Computed values

- single O vacancy near where noncrystalline Al2O3 meets the (11-20) face of ZnO, 1.3 Å into the amorphous Al2O3 from interface 2, at a site bonded to 2 Al + 1 Zn: HSE06 (remark: one site in one model; shallow levels aren't counted; a lower structure may be missing) thermodynamically stable charge state for all Fermi levels in the ZnO gap 2 e